First-principles data

Task: estimate the r2SCAN meta-GGA result for amorphous ZrO2–TiO2–La2O3 (54.1 mol% ZrO2, 37.8 mol% TiO2, 8.1 mol% La2O3) (remark: a learned potential made the glass).
Answer: static relative permittivity εr 25.8

Q: What does r2SCAN meta-GGA give for amorphous Si74K19Al7 oxide (remark: a learned potential made the glass)?
A: The static relative permittivity εr is 5.27.

Task: estimate the r2SCAN meta-GGA result for amorphous Zr0.75La0.25O1.36N0.34 (remark: a learned potential made the glass).
Answer: static relative permittivity εr 26.5

Q: What does r2SCAN meta-GGA give for amorphous Si0.69Mg0.31O0.68N0.68 (remark: a learned potential made the glass)?
A: The static relative permittivity εr is 8.45.

Task: estimate the r2SCAN meta-GGA result for amorphous In20Si22Se58 (at.%) (remark: a learned potential made the glass).
Answer: static relative permittivity εr 12.7

Task: estimate the r2SCAN meta-GGA result for amorphous Ta2O5–TiO2 (37.9 mol% Ta2O5, 62.1 mol% TiO2) (remark: a learned potential made the glass).
Answer: static relative permittivity εr 23.6

Q: What does r2SCAN meta-GGA give for amorphous Al2O3–ZnO–SiO2–B2O3 (24.8 mol% Al2O3, 33.6 mol% ZnO, 32.2 mol% SiO2, 9.4 mol% B2O3) (remark: a learned potential made the glass)?
A: The static relative permittivity εr is 7.60.

Q: What does r2SCAN meta-GGA give for amorphous SiO2–La2O3 (78.8 mol% SiO2, 21.2 mol% La2O3) (remark: a learned potential made the glass)?
A: The static relative permittivity εr is 10.0.

Q: What does r2SCAN meta-GGA give for amorphous SiO2–Al2O3–Y2O3 (66.7 mol% SiO2, 16.7 mol% Al2O3, 16.7 mol% Y2O3) (remark: a learned potential made the glass)?
A: The static relative permittivity εr is 8.17.

Q: What does r2SCAN meta-GGA give for amorphous H40C30Si20O10 at 2.384 g/cm³ (remark: a learned potential made the glass)?
A: The static relative permittivity εr is 6.50.

Q: What does r2SCAN meta-GGA give for amorphous Si$_{0.74}$Ca$_{0.14}$Mg$_{0.07}$Al$_{0.05}$O$_{0.335}$N$_{0.953}$ (remark: a learned potential made the glass)?
A: The static relative permittivity εr is 9.67.

Task: estimate the r2SCAN meta-GGA result for amorphous Ge11P15Te39Se35 (at.%) (remark: a learned potential made the glass).
Answer: static relative permittivity εr 17.6

Q: What does r2SCAN meta-GGA give for amorphous As5Te45S50 (at.%) (remark: a learned potential made the glass)?
A: The static relative permittivity εr is 22.1.

Q: What does r2SCAN meta-GGA give for amorphous Si5Se62S33 (at.%) (remark: a learned potential made the glass)?
A: The static relative permittivity εr is 6.13.

Q: What does r2SCAN meta-GGA give for amorphous Ge30Sb21S49 (at.%) (remark: a learned potential made the glass)?
A: The static relative permittivity εr is 17.4.

Q: What does r2SCAN meta-GGA give for amorphous Ge25Si11Se64 (at.%) (remark: a learned potential made the glass)?
A: The static relative permittivity εr is 8.42.

Q: What does r2SCAN meta-GGA give for amorphous SiO2–K2O–B2O3–Na2O (66.7 mol% SiO2, 20 mol% K2O, 8.7 mol% B2O3, 4.7 mol% Na2O) (remark: a learned potential made the glass)?
A: The static relative permittivity εr is 5.53.

Task: estimate the r2SCAN meta-GGA result for amorphous ZnO–WO3–GeO2 (74 mol% ZnO, 16 mol% WO3, 10 mol% GeO2) (remark: a learned potential made the glass).
Answer: static relative permittivity εr 14.5

Q: What does r2SCAN meta-GGA give for amorphous Si26Sb5Te69 (at.%) (remark: a learned potential made the glass)?
A: The static relative permittivity εr is 14.0.

Q: What does r2SCAN meta-GGA give for amorphous Si68Al19Zr13 oxynitride with 60% N (remark: a learned potential made the glass)?
A: The static relative permittivity εr is 8.94.

Task: estimate the r2SCAN meta-GGA result for amorphous Si0.95Y0.05O1.05N0.62 (remark: a learned potential made the glass).
Answer: static relative permittivity εr 6.39

Task: estimate the r2SCAN meta-GGA result for amorphous Ge10Sb40Se50 (remark: a learned potential made the glass).
Answer: static relative permittivity εr 22.3

Task: estimate the r2SCAN meta-GGA result for amorphous Hf78La12Lu10 oxynitride with 50% N (remark: a learned potential made the glass).
Answer: static relative permittivity εr 24.1

Task: estimate the r2SCAN meta-GGA result for amorphous MgO–SiO2 (50 mol% MgO, 50 mol% SiO2) (remark: a learned potential made the glass).
Answer: static relative permittivity εr 6.89

Q: What does r2SCAN meta-GGA give for amorphous Zr51Ti32La17 oxide (remark: a learned potential made the glass)?
A: The static relative permittivity εr is 25.1.

Q: What does r2SCAN meta-GGA give for amorphous Si0.5C0.5 (2.539 g/cm3) (remark: a learned potential made the glass)?
A: The static relative permittivity εr is 12.6.

Q: What does r2SCAN meta-GGA give for amorphous B2O3–Li2O–Al2O3 (65 mol% B2O3, 27 mol% Li2O, 8 mol% Al2O3) (remark: a learned potential made the glass)?
A: The static relative permittivity εr is 5.27.

Task: estimate the r2SCAN meta-GGA result for amorphous GeO2–Nb2O5–Ta2O5–HfO2 (40 mol% GeO2, 17.3 mol% Nb2O5, 16 mol% Ta2O5, 26.7 mol% HfO2) (remark: a learned potential made the glass).
Answer: static relative permittivity εr 13.8

Q: What does r2SCAN meta-GGA give for amorphous Si69Zr24B7 oxynitride with 30% N (remark: a learned potential made the glass)?
A: The static relative permittivity εr is 8.03.

Q: What does r2SCAN meta-GGA give for amorphous Si0.7Al0.3O0.41N0.96 (remark: a learned potential made the glass)?
A: The static relative permittivity εr is 7.86.

Task: estimate the r2SCAN meta-GGA result for amorphous Si0.54Al0.46O0.64N0.75 (remark: a learned potential made the glass).
Answer: static relative permittivity εr 8.07

Q: What does r2SCAN meta-GGA give for amorphous Si63Ca37 oxynitride with 27% N (remark: a learned potential made the glass)?
A: The static relative permittivity εr is 9.14.